First-principles data

| Compound | Case | Method | Remark | Result |
|---|---|---|---|---|
| wet cleavage of the Si-O bond of Si(CH$_2$OH)(OH)$_2$-OSiH$_3$ by water, no added acid or base (cluster model of a low-k film or silane monolayer) | extra explicit H2O: 3, medium: pure water, mechanism: associative | LC-ωPBE-D3(BJ)/SMD//B3LYP-D4 | this method missed its lab check | Gibbs energy of the reactant complex relative to the separated reactants (25 °C) 12.0 kJ/mol; Gibbs energy of the intermediate relative to the separated reactants (adduct, 25 °C) 80.0 kJ/mol; Gibbs energy of the product complex relative to the separated reactants (25 °C) 26.9 kJ/mol |
| Si–N bond-breaking reaction between HF and Si(NH$_2$)$_3$-NH$_2$ (silicon nitride in the cluster approximation) under aqueous conditions | cluster-continuum, 1 added explicit waters, etchant at 1 M, addition–elimination via an adduct | DLPNO-CCSD(T)/CBS//B3LYP-D4 plus ωB97M-V/SMD solvation | this method missed its lab check | Gibbs energy of the reactant complex relative to the separated reactants (25 °C) 7.9 kJ/mol; Gibbs energy of the first transition state relative to the separated reactants (Si-F forms, 25 °C) 20.8 kJ/mol; Gibbs energy of the first intermediate relative to the separated reactants (adduct, 25 °C) -48.9 kJ/mol; Gibbs energy of the second intermediate relative to the separated reactants (adduct, 25 °C) -48.7 kJ/mol; Gibbs energy of the second transition state relative to the separated reactants (Si-N breaks, 25 °C) -31.4 kJ/mol; Gibbs energy of the product complex relative to the separated reactants (25 °C) -93.3 kJ/mol |
| the aqueous oxidation of the Ge-Ge bond of GeH2(GeH3)-GeH3 (a cluster model of germanium) by HO2⁻ | no further explicit waters, etchant at 1 mol/L, one-step oxidation | ωB97M-V/SMD//B3LYP-D4 | this method missed its lab check; with so few waters the separated reactants lie too high, so the etchant seems too reactive | Gibbs energy of the reactant complex relative to the separated reactants (25 °C) 23.6 kJ/mol; Gibbs energy of the transition state relative to the separated reactants (2 Ge-O bonds form, Ge-Ge breaks and O-O breaks, 25 °C) 88.8 kJ/mol; Gibbs energy of the product complex relative to the separated reactants (25 °C) -323.4 kJ/mol |
| the aqueous cleavage of the Ge-Si bond of Ge(SiH3)2(OH)-SiH3 (a cluster model of SiGe) by acid hydrolysis with H3O⁺ | 3 further explicit waters, etchant at 1 mol/L, direct path with no adduct | r²SCAN-D4/SMD//B3LYP-D4 | this method missed its lab check; probably too high, as the hydronium must stay beside the bond | Gibbs energy of the reactant complex relative to the separated reactants (25 °C) 20.1 kJ/mol; Gibbs energy of the transition state relative to the separated reactants (Ge-O forms, Ge-Si breaks and H transfer, 25 °C) 174.4 kJ/mol; Gibbs energy of the product complex relative to the separated reactants (25 °C) 16.1 kJ/mol |
| aqueous reaction SiF$_2$NH(SiH$_2$NH)$_3$ (ring cluster model of silicon nitride) + H$_3$PO$_4$ with Si–N cleavage at SiF$_2$-NH | associative pathway, 3 additional explicit waters, etchant concentration 1 mol/L | r²SCAN-D4/SMD//B3LYP-D4 | this method missed its lab check | Gibbs energy of the reactant complex relative to the separated reactants (25 °C) 18.8 kJ/mol; Gibbs energy of the first transition state relative to the separated reactants (Si-O forms and H transfer, 25 °C) 45.7 kJ/mol; Gibbs energy of the first intermediate relative to the separated reactants (adduct, 25 °C) -10.3 kJ/mol; Gibbs energy of the second intermediate relative to the separated reactants (adduct, 25 °C) -7.7 kJ/mol; Gibbs energy of the second transition state relative to the separated reactants (Si-N breaks, 25 °C) 19.9 kJ/mol; Gibbs energy of the product complex relative to the separated reactants (25 °C) -43.1 kJ/mol |
| Zn-O bond cleavage of the Zn(OH)(H$_2$O)$_2$-OIn(OH)$_2$(H$_2$O) cluster for an oxide of In, Ga, Zn or Sn such as IGZO or ITO, by oxalic acid in aqueous solution | extra explicit waters: 3, etchant: 1 M, path: new group binds to the metal first | ωB97M-V/SMD//B3LYP-D4 | this method missed its lab check; includes the metal's uptake of water; the metal may hold too few waters; forms with a further bridge, which can be much lower, were left out | Gibbs energy of the reactant complex relative to the separated reactants (25 °C) -83.1 kJ/mol; Gibbs energy of the first transition state relative to the separated reactants (Zn-O forms, 25 °C) -82.3 kJ/mol; Gibbs energy of the first intermediate relative to the separated reactants (with the bond whole and a new group other than water on the metal, 25 °C) -98.0 kJ/mol; Gibbs energy of the second transition state relative to the separated reactants (Zn-O forms, 25 °C) -90.5 kJ/mol; Gibbs energy of the second intermediate relative to the separated reactants (with the bond whole and a new group other than water on the metal, 25 °C) -112.9 kJ/mol; Gibbs energy of the third transition state relative to the separated reactants (Zn-O breaks, 25 °C) -81.3 kJ/mol |
| Si–Si cleavage step in silicon wet etching by aqueous HF with H$_3$O⁺ (cluster model SiH$_2$(OH)-SiH$_3$) | extra explicit H2O: 3, etchant: 1 mol/L, preassociated, mechanism: associative | ωB97M-V/C-PCM//B3LYP-D4 | this method missed its lab check | Gibbs energy of the reactant complex relative to the separated reactants (25 °C) 31.7 kJ/mol; Gibbs energy of the first transition state relative to the separated reactants (Si-F forms and 3 H transfers, 25 °C) 51.4 kJ/mol; Gibbs energy of the intermediate relative to the separated reactants (adduct, 25 °C) 13.8 kJ/mol; Gibbs energy of the second transition state relative to the separated reactants (Si-Si breaks and 3 H transfers, 25 °C) 121.3 kJ/mol; Gibbs energy of the product complex relative to the separated reactants (25 °C) -107.0 kJ/mol |
| the aqueous oxidation of the Si-Si bond of Si(SiH3)3-SiH3 (a cluster model of silicon) by H2O2 with HCl | 3 further explicit waters, etchant at 1 mol/L, its parts already together, one-step oxidation | r²SCAN-D4/SMD//B3LYP-D4 | this method missed its lab check | Gibbs energy of the reactant complex relative to the separated reactants (25 °C) 31.6 kJ/mol; Gibbs energy of the transition state relative to the separated reactants (2 Si-O bonds form, Si-Si breaks, O-O breaks and 2 H transfers, 25 °C) 96.2 kJ/mol; Gibbs energy of the product complex relative to the separated reactants (25 °C) -431.5 kJ/mol |
| the aqueous cleavage of the Ta-O bond of TaO(OH)2-OTaO(OH)2 (a cluster model of Ta2O5) by water | 1 further explicit water, in pure water, hydrolysis | r²SCAN-D4/SMD//B3LYP-D4 | this method missed its lab check; includes the metal's uptake of water; the metal may hold too few waters; forms with a further bridge, which can be much lower, were left out | Gibbs energy of the reactant complex relative to the separated reactants (25 °C) -43.6 kJ/mol; Gibbs energy of the product complex relative to the separated reactants (25 °C) 10.7 kJ/mol |
| aqueous cleavage of the Si-O bond of Si(CH$_2$Cl)(CH$_3$)$_2$-OSiH$_3$ (a cluster model of a silylated oxide or low-k film) by H$_3$PO$_4$ | 3 extra explicit H2O, [etchant] = 1 M, direct route, no adduct | PBE0-D3(BJ)/SMD//B3LYP-D4 | this method missed its lab check | Gibbs energy of the reactant complex relative to the separated reactants (25 °C) 26.3 kJ/mol; Gibbs energy of the transition state relative to the separated reactants (Si-O forms, Si-O breaks and 3 H transfers, 25 °C) 103.1 kJ/mol; Gibbs energy of the product complex relative to the separated reactants (25 °C) 11.0 kJ/mol |
| the aqueous cleavage of the Si-O bond of Si(OH)3-OH by OH⁻ | 6 further explicit waters, etchant at 1 mol/L, associative path | PBE0-D3(BJ)/SMD//B3LYP-D4 | this method missed its lab check | Gibbs energy of the reactant complex relative to the separated reactants (25 °C) -21.2 kJ/mol; Gibbs energy of the first transition state relative to the separated reactants (Si-O forms and H transfer, 25 °C) 36.9 kJ/mol; Gibbs energy of the intermediate relative to the separated reactants (adduct, 25 °C) 9.1 kJ/mol; Gibbs energy of the second transition state relative to the separated reactants (Si-O breaks and H transfer, 25 °C) 41.1 kJ/mol; Gibbs energy of the product complex relative to the separated reactants (25 °C) -21.5 kJ/mol |
| hydrolysis of the Si–H bond of the silicon cluster model SiH(SiH$_3$)(OH)-H in water | extra explicit H2O: 3, medium: pure water, mechanism: associative | ωB97M-V/C-PCM//B3LYP-D4 | this method missed its lab check | Gibbs energy of the reactant complex relative to the separated reactants (25 °C) 17.1 kJ/mol; Gibbs energy of the intermediate relative to the separated reactants (adduct, 25 °C) 102.9 kJ/mol; Gibbs energy of the second transition state relative to the separated reactants (Si-H breaks and H transfer, 25 °C) 107.9 kJ/mol; Gibbs energy of the product complex relative to the separated reactants (25 °C) -72.4 kJ/mol |
| aqueous In(OH)$_2$(H$_2$O)-OIn(OH)$_2$(H$_2$O) + HCl reaction (In–O cleavage, In$_2$O$_3$ cluster model) | 3 extra explicit H2O, [preassociated etchant] = 1 M, via initial coordination of the entering group to the metal | LC-ωPBE-D3(BJ)/SMD//B3LYP-D4 | this method missed its lab check; includes the metal's uptake of water; the metal may hold too few waters; forms with a further bridge, which can be much lower, were left out | Gibbs energy of the reactant complex relative to the separated reactants (25 °C) -101.4 kJ/mol; Gibbs energy of the first transition state relative to the separated reactants (In-Cl forms, 25 °C) -78.6 kJ/mol; Gibbs energy of the intermediate relative to the separated reactants (with the bond whole and a new group other than water on the metal, 25 °C) -116.1 kJ/mol; Gibbs energy of the second transition state relative to the separated reactants (In-O breaks, 25 °C) -85.3 kJ/mol; Gibbs energy of the product complex relative to the separated reactants (25 °C) -90.7 kJ/mol |
| aqueous cleavage of the Si-Si bond of SiH2(NH2)-SiH3 (a cluster model of silicon-rich nitride) by F⁻ | associative pathway, 3 additional explicit waters, etchant concentration 1 mol/L | DLPNO-CCSD(T)/CBS//B3LYP-D4 plus ωB97M-V/SMD solvation | this method missed its lab check | Gibbs energy of the reactant complex relative to the separated reactants (25 °C) 33.8 kJ/mol; Gibbs energy of the first transition state relative to the separated reactants (Si-F forms, 25 °C) 52.1 kJ/mol; Gibbs energy of the first intermediate relative to the separated reactants (adduct, 25 °C) 39.3 kJ/mol; Gibbs energy of the second transition state relative to the separated reactants (H transfer, 25 °C) 59.5 kJ/mol; Gibbs energy of the second intermediate relative to the separated reactants (adduct, 25 °C) 41.5 kJ/mol; Gibbs energy of the third transition state relative to the separated reactants (Si-O forms, 25 °C) 78.3 kJ/mol |
| the aqueous cleavage of the Si-N bond of Si(NHSiH3)(NH2)2-NHSiH3 (a cluster model of silicon nitride) by HO2⁻ (keeping its O-O bond) | 3 further explicit waters, etchant at 1 mol/L, associative path | r²SCAN-D4/SMD//B3LYP-D4 | this method missed its lab check | Gibbs energy of the reactant complex relative to the separated reactants (25 °C) 14.0 kJ/mol; Gibbs energy of the intermediate relative to the separated reactants (adduct, 25 °C) 30.6 kJ/mol; Gibbs energy of the second transition state relative to the separated reactants (Si-N breaks and H transfer, 25 °C) 40.3 kJ/mol; Gibbs energy of the product complex relative to the separated reactants (25 °C) -27.9 kJ/mol |
| H$_2$O$_2$/HF oxidation of the Si-H bond in the SiGe cluster model SiH$_2$(GeH$_3$)-H, in water | 3 more explicit waters, c(etchant) = 1 mol/L, etchant preassembled, oxidation in multiple steps | LC-ωPBE-D3(BJ)/SMD//B3LYP-D4 | this method missed its lab check | Gibbs energy of the reactant complex relative to the separated reactants (25 °C) 23.1 kJ/mol; Gibbs energy of the first transition state relative to the separated reactants (Si-O forms and 4 H transfers, 25 °C) 116.9 kJ/mol; Gibbs energy of the intermediate relative to the separated reactants (adduct, 25 °C) 111.9 kJ/mol; Gibbs energy of the second transition state relative to the separated reactants (H-O forms, Si-H breaks and O-O breaks, 25 °C) 160.1 kJ/mol; Gibbs energy of the product complex relative to the separated reactants (25 °C) -401.2 kJ/mol |
| aqueous cleavage of the Si-Sb bond of SiH2(OH)-SbH2 (a cluster model of antimony-doped silicon) by F⁻ with NH4⁺ | extra explicit H2O: 3, etchant: 1 mol/L, preassociated, mechanism: associative | PBE0-D3(BJ)/SMD//B3LYP-D4 | this method missed its lab check | Gibbs energy of the reactant complex relative to the separated reactants (25 °C) 15.4 kJ/mol; Gibbs energy of the first intermediate relative to the separated reactants (adduct, 25 °C) 20.9 kJ/mol; Gibbs energy of the second intermediate relative to the separated reactants (with the bond broken and a new group on the center, 25 °C) 10.3 kJ/mol; Gibbs energy of the third transition state relative to the separated reactants (H transfer, 25 °C) 23.0 kJ/mol; Gibbs energy of the product complex relative to the separated reactants (25 °C) -35.9 kJ/mol |
| the aqueous cleavage of the Si-C bond of Si(OH)3-CH3 (a cluster model of a low-k organosilicate) by HF | 4 further explicit waters, etchant at 1 mol/L, associative path | ωB97M-V/SMD//B3LYP-D4 | this method missed its lab check | Gibbs energy of the reactant complex relative to the separated reactants (25 °C) 21.2 kJ/mol; Gibbs energy of the first transition state relative to the separated reactants (Si-F forms and 2 H transfers, 25 °C) 66.9 kJ/mol; Gibbs energy of the intermediate relative to the separated reactants (adduct, 25 °C) 28.6 kJ/mol; Gibbs energy of the second transition state relative to the separated reactants (Si-C breaks and 4 H transfers, 25 °C) 167.6 kJ/mol; Gibbs energy of the product complex relative to the separated reactants (25 °C) -91.1 kJ/mol |
| the aqueous cleavage of the Ge-Ge bond of Ge(GeH3)(OH)2-GeH3 (a cluster model of germanium) by HF | 6 further explicit waters, etchant at 1 mol/L, associative path | r²SCAN-D4/SMD//B3LYP-D4 | this method missed its lab check | Gibbs energy of the reactant complex relative to the separated reactants (25 °C) 10.2 kJ/mol; Gibbs energy of the first transition state relative to the separated reactants (Ge-F forms, 25 °C) 56.9 kJ/mol; Gibbs energy of the first intermediate relative to the separated reactants (adduct, 25 °C) 42.0 kJ/mol; Gibbs energy of the second transition state relative to the separated reactants (Ge-Ge breaks, 25 °C) 118.2 kJ/mol; Gibbs energy of the second intermediate relative to the separated reactants (with the bond broken and a new group on the center, 25 °C) 110.1 kJ/mol; Gibbs energy of the product complex relative to the separated reactants (25 °C) 1.9 kJ/mol |
| the aqueous cleavage of the B-O bond of B(OH)2-OSi(OH)3 (a cluster model of borosilicate glass) by acid hydrolysis with H3O⁺ | 2 further explicit waters, etchant at 1 mol/L, associative path | PBE0-D3(BJ)/SMD//B3LYP-D4 | this method missed its lab check; probably too high, as the hydronium must stay beside the bond | Gibbs energy of the reactant complex relative to the separated reactants (25 °C) 15.9 kJ/mol; Gibbs energy of the first transition state relative to the separated reactants (B-O forms, 25 °C) 53.2 kJ/mol; Gibbs energy of the first intermediate relative to the separated reactants (adduct, 25 °C) 43.9 kJ/mol; Gibbs energy of the second intermediate relative to the separated reactants (adduct, 25 °C) 62.0 kJ/mol; Gibbs energy of the third transition state relative to the separated reactants (B-O breaks and H transfer, 25 °C) 62.5 kJ/mol; Gibbs energy of the product complex relative to the separated reactants (25 °C) 26.7 kJ/mol |
| rupture of the Si-N bond of SiF$_3$-N(SiH$_3$)$_2$ (cluster model of silicon nitride) by CH3COOH in aqueous solution | associative pathway, 3 additional explicit waters, etchant concentration 1 mol/L | r²SCAN-D4/SMD//B3LYP-D4 | this method missed its lab check | Gibbs energy of the reactant complex relative to the separated reactants (25 °C) 28.3 kJ/mol; Gibbs energy of the first intermediate relative to the separated reactants (adduct, 25 °C) 6.4 kJ/mol; Gibbs energy of the second intermediate relative to the separated reactants (adduct, 25 °C) 7.1 kJ/mol; Gibbs energy of the third transition state relative to the separated reactants (2 H transfers, 25 °C) 35.5 kJ/mol; Gibbs energy of the third intermediate relative to the separated reactants (adduct, 25 °C) 9.3 kJ/mol; Gibbs energy of the fourth transition state relative to the separated reactants (Si-O forms and 3 H transfers, 25 °C) 29.4 kJ/mol |
| breaking of the Si-O bond of Si(OH)$_3$-OH with H$_3$PO$_4$ as the aqueous etchant | cluster-continuum, 1 added explicit waters, etchant at 1 M, addition–elimination via an adduct | DLPNO-CCSD(T)/CBS//B3LYP-D4 plus ωB97M-V/SMD solvation | this method missed its lab check | Gibbs energy of the reactant complex relative to the separated reactants (25 °C) 12.0 kJ/mol; Gibbs energy of the first intermediate relative to the separated reactants (adduct, 25 °C) 59.6 kJ/mol; Gibbs energy of the second transition state relative to the separated reactants (H transfer, 25 °C) 61.5 kJ/mol; Gibbs energy of the second intermediate relative to the separated reactants (adduct, 25 °C) 35.8 kJ/mol; Gibbs energy of the third transition state relative to the separated reactants (Si-O breaks, 25 °C) 36.8 kJ/mol; Gibbs energy of the product complex relative to the separated reactants (25 °C) 10.4 kJ/mol |
| aqueous-phase hydrolysis of the Ga-O linkage by H$_3$O⁺ in the Ga(OH)F(H$_2$O)-OGa(OH)$_2$(H$_2$O) cluster representing Ga$_2$O$_3$ | microsolvated by 3 additional H2O, c(etchant) = 1 mol/L, bond hydrolysis | r²SCAN-D4/SMD//B3LYP-D4 | this method missed its lab check; includes the metal's uptake of water; the metal may hold too few waters; forms with a further bridge, which can be much lower, were left out | Gibbs energy of the reactant complex relative to the separated reactants (25 °C) -43.5 kJ/mol; Gibbs energy of the transition state relative to the separated reactants (Ga-O breaks, 25 °C) 5.3 kJ/mol; Gibbs energy of the product complex relative to the separated reactants (25 °C) -34.1 kJ/mol |
| Si–N bond-breaking reaction between HF and Si(OH)$_3$-NH$_2$ (silicon nitride in the cluster approximation) under aqueous conditions | no further explicit waters, etchant at 1 mol/L, associative path | PBE0-D3(BJ)/SMD//B3LYP-D4 | this method missed its lab check | Gibbs energy of the reactant complex relative to the separated reactants (25 °C) -7.1 kJ/mol; Gibbs energy of the first transition state relative to the separated reactants (Si-F forms, 25 °C) 17.0 kJ/mol; Gibbs energy of the intermediate relative to the separated reactants (adduct, 25 °C) -72.5 kJ/mol; Gibbs energy of the second transition state relative to the separated reactants (Si-N breaks, 25 °C) -50.7 kJ/mol; Gibbs energy of the product complex relative to the separated reactants (25 °C) -71.8 kJ/mol |